ωB97M-V/SMD//B3LYP-D4 gives the aqueous cleavage of the Si-N bond of SiH(OH)2-NHSiH3 (a cluster model of silicon nitride) by two HF (3 further explicit waters, etchant at 1 mol/L, its parts already together, associative path) (remark: this method missed its lab check) an electronic energy of the reactant complex relative to the separated reactants of -43.2 kJ/mol, an electronic energy of the first transition state relative to the separated reactants (Si-F forms) of -22.2 kJ/mol, an electronic energy of the intermediate relative to the separated reactants (adduct) of -92.0 kJ/mol, an electronic energy of the second transition state relative to the separated reactants (Si-N breaks) of -69.0 kJ/mol and an electronic energy of the product complex relative to the separated reactants of -116.7 kJ/mol.

r2SCAN predicts that the N(O)-Ga(Mg) associate in MgO (lowest-energy configuration for each charge state) (remark: the supercell may bias an open shell's anisotropy; not checked against measurements) has a lowest principal value of the elastic dipole (positive if it expands the crystal) (charge +1, Fermi level at the valence band top) of -0.4 eV, a middle principal value of the elastic dipole (positive if it expands the crystal) (charge +1, Fermi level at the valence band top) of 1.4 eV and a highest principal value of the elastic dipole (positive if it expands the crystal) (charge +1, Fermi level at the valence band top) of 6.2 eV.

PBEsol predicts that the band of the O-H stretch of OH bonded to Si (one mode per cell) at the reacting site after the step O-Ru(C5H5)* + H2O → O-Ru(OH)* + CpH (earlier: RuCp2 binds at O-H and loses Cp as CpH) on (101) surface of α-cristobalite SiO2 with 4.9 Q³ silanols/nm² (computational cell 1.6 nm² in area) (remark: such values missed their lab check in r2SCAN+rVV10; the product may have lower forms) has a harmonic wavenumber of 3702 cm-1.

G0W0@ωB97X-D3(BJ)//ωB97X-D3(BJ) predicts that gaseous TiCl3(NHMe) (name: trichloro(methylamido)titanium) (remark: not checked against measurements) has a binding energy of occupied level 13 (counted from the highest, with levels of like energy grouped) of 22.5 eV, a binding energy of occupied level 14 (counted from the highest, with levels of like energy grouped) of 24.4 eV and a binding energy of occupied level 15 (counted from the highest, with levels of like energy grouped) of 27.8 eV.